DFT results

[r2SCAN+rVV10] trigonal AcAlI (space group P-3m1, no. 164): net spin moment μS from a spin-orbit calculation = 0.27 μB per formula unit